Simulation summary

Crystal  Case  Theory  Remark  Adsorption energy of the intact molecule, negative when bound [eV]
amorphous Si3N4, surface groups: 4.3 NH2/nm² + 4.3 NH/nm²  tricarbonyl(trimethylenemethane)ruthenium adsorbed on a full inhibitor layer of hexafluoroacetylacetone (enol) (bound by Hhfac + NH2* → C5HO2F6* + NH3; 1.7 per nm²), lateral cell area: 1.16 nm²  r2SCAN+rVV10  not checked against measurements; one patch of a glass that a learned potential made; the slab has a lower form  -0.56
amorphous SiO2 surface with an OH density of 4.1 nm⁻²  dicarbonyl(methylcyclopentadienyl)(nitrosyl)molybdenum adsorbed, lateral cell area: 1.45 nm²  optB88-vdW//r2SCAN+rVV10  not checked against measurements; one patch of a glass that a learned potential made; the slab has a lower form  -1.40
clean tungsten (110) surface  tetrakis(ethylmethylamido)hafnium adsorbed on a full inhibitor layer of butylphosphonic acid (bound by BuPO3H2 → PC4H10O3* + ½ H2; 5.4 per nm²), less one molecule per cell,, lateral cell area: 1.48 nm²  optB88-vdW//r2SCAN+rVV10  not checked against measurements; the reference layer relaxed to a lower form  -0.97
bare Ru(0001)  (3-aminopropyl)triethoxysilane adsorbed, 1.01 nm² cell  RPBE//r2SCAN+rVV10  not checked against measurements; crowded by its periodic images  0.65
clean copper (111) surface  RuO4 adsorbed on a full inhibitor layer of benzenethiol (bound by PhSH → C6H5S* + ½ H2; 5.4 per nm²), lateral cell area: 1.48 nm²  optB88-vdW//r2SCAN+rVV10  not checked against measurements; the adsorbed precursor is ionized, so this holds only at about one per cell  -0.94
amorphous Al2O3 surface with 7.2 F atoms per nm²  MoF6 adsorbed, lateral cell area: 1.11 nm²  rev-vdW-DF2//r2SCAN+rVV10  not checked against measurements; a lower, reacted state exists; includes a rearrangement of the surface; one patch of a glass that a learned potential made; the slab has a lower form  -1.65